First-principles data

Calculations on monoclinic HfO2, space group P21/c, doped with lanthanum (6.25% of cation sites) and containing 1.56% compensating oxygen vacancies (in-plane lattice fixed to the polar phase's (001) plane at 0% biaxial strain, most stable orientation of this phase, one Hf30La2O63 special quasirandom structure) with r²SCAN+rVV10 (remark: not checked against measurements) yield a mean static permittivity (at fixed strain) of 18.1, a static permittivity normal to the film (at fixed strain, with its long axis along the film's normal and its twofold axis in the film's plane) of 15.6, a mean optical permittivity of 4.60, a lowest principal static permittivity (at fixed strain) of 15.2, a middle principal static permittivity (at fixed strain) of 19.3 and a highest principal static permittivity (at fixed strain) of 19.7. Calculations on Ruddlesden-Popper Sr4Hf3O10 ((001) film at -2% biaxial strain, space group P21/c, the ideal Ruddlesden-Popper cell's axes a ≤ b, single domain at 0 K and fixed strain) with r²SCAN+rVV10 with PBEsol's Born charges and ε∞ (remark: not checked against measurements; the Ruddlesden-Popper cell can't hold tilts that may lower it) yield a mean static permittivity of 25.5, a static permittivity normal to the film of 18.4, a static permittivity along a of 29.1, a static permittivity along b of 29.1 and a static permittivity along c of 18.4. With GGA-PBEsol, we obtain for tetragonal (P42/nmc) ZrO2 with Ba on 6.25% of the cation sites and Ta on 12.5% of the cation sites (stress-free, one quasi-random Zr26Ta4Ba2O64 cell) (remark: the same calculation in r2SCAN+rVV10 missed its lab check; the tetragonal cell is distorted, and is tetragonal only on average) a mean static permittivity (at fixed strain) of 33.3, a lowest principal static permittivity (at fixed strain) of 31.4, a middle principal static permittivity (at fixed strain) of 32.7 and a highest principal static permittivity (at fixed strain) of 35.8. Calculations on 16-formula-unit rock-salt MgO supercell with 2 Ti_Mg and 4 Li_Mg (lowest-energy ordering found, zero-stress cell, space group C2/m, pseudocubic lattice parameters a ≤ b ≤ c, single domain at 0 K under fixed strain) with LDA (remark: the same calculation in r2SCAN+rVV10 missed its lab check; r2SCAN+rVV10 misses the rise in permittivity seen in real (Be,Mg)O films) yield a mean static permittivity of 14.5, a static permittivity along a of 14.1, a static permittivity along b of 14.1 and a static permittivity along c of 15.3. Calculations on a (110) superlattice of perovskite BaTiO3 and BaZrO3 (1 and 1 cation planes in turn, stress-free, space group P4mm, pseudocubic axes a ≤ b, single domain at 0 K and fixed strain) with LDA (remark: the same calculation in r2SCAN+rVV10 missed its lab check; the cell is polar, so this may be a frozen ferroelectric's response) yield a mean static permittivity of 50.4, a static permittivity normal to the layers of 61.3, a static permittivity along a of 61.3, a static permittivity along b of 61.3 and a static permittivity along c of 28.6. Calculations on Si-substituted Pca2₁ Hf0.75Zr0.25O2, 3.12% of cation sites (fully relaxed, single Hf23Zr8SiO64 SQS) with HSE yield a mean static permittivity (at fixed strain) of 22.7, a static permittivity along the long axis a (at fixed strain) of 19.2, a static permittivity along b (at fixed strain) of 25.1 and a static permittivity along the polar axis c (at fixed strain) of 23.9. Calculations on La/W co-doped tetragonal ZrO2 (P42/nmc) with 12.5% La and 6.25% W on the cation sites (fully relaxed, single Zr26La4W2O64 SQS) with GGA-PBEsol (remark: the same calculation in r2SCAN+rVV10 missed its lab check; the tetragonal cell is distorted, and is tetragonal only on average; the cell is held, and may deform if free; functionals disagree widely) yield a mean static permittivity (at fixed strain) of 60.9, a lowest principal static permittivity (at fixed strain) of 27.0, a middle principal static permittivity (at fixed strain) of 54.0 and a highest principal static permittivity (at fixed strain) of 101.6. Calculations on cation-codoped polar orthorhombic Hf0.5Zr0.5O2 containing Mg (3.12% of cation sites) and Ta (6.25% of cation sites) (fully relaxed, single Zr15Hf14Ta2MgO64 SQS) with HSE yield a mean static permittivity (at fixed strain) of 23.2, a static permittivity along the long axis a (at fixed strain) of 20.0, a static permittivity along b (at fixed strain) of 25.3 and a static permittivity along the polar axis c (at fixed strain) of 24.4. Calculations on cation-codoped polar orthorhombic Hf0.5Zr0.5O2 containing Si (3.12% of cation sites) and Ce (3.12% of cation sites) (fully relaxed, single Hf15Zr15SiCeO64 SQS) with HSE yield a mean static permittivity (at fixed strain) of 23.5, a static permittivity along the long axis a (at fixed strain) of 20.3, a static permittivity along b (at fixed strain) of 24.8 and a static permittivity along the polar axis c (at fixed strain) of 25.5. With r²SCAN+rVV10, we obtain for cation-codoped polar orthorhombic HfO2 containing Si (6.25% of cation sites) and Sn (6.25% of cation sites) (fully relaxed, single Hf28Si2Sn2O64 SQS) (remark: the polar phase is strongly distorted) a mean static permittivity (at fixed strain) of 24.5, a static permittivity along the long axis a (at fixed strain) of 17.0, a static permittivity along b (at fixed strain) of 25.7 and a static permittivity along the polar axis c (at fixed strain) of 30.8. Calculations on monoclinic (P21/c) Hf0.5Zr0.5O2 with Ba on 3.12% of the cation sites and W on 3.12% of the cation sites (stress-free, one quasi-random Hf15Zr15BaWO64 cell) with HSE yield a mean static permittivity (at fixed strain) of 20.6, a lowest principal static permittivity (at fixed strain) of 16.9, a middle principal static permittivity (at fixed strain) of 20.8 and a highest principal static permittivity (at fixed strain) of 24.1. Calculations on a (111) superlattice of perovskite CaTiO3 and CaZrO3 (2 and 2 cation planes in turn, stress-free, space group Pc, pseudocubic axes a ≤ b ≤ c, single domain at 0 K and fixed strain) with LDA (remark: the same calculation in r2SCAN+rVV10 missed its lab check; r2SCAN+rVV10 overestimates undoped CaTiO3's permittivity) yield a mean static permittivity of 65.7, a static permittivity normal to the layers of 59.0, a static permittivity along a of 73.9, a static permittivity along b of 61.5 and a static permittivity along c of 61.5.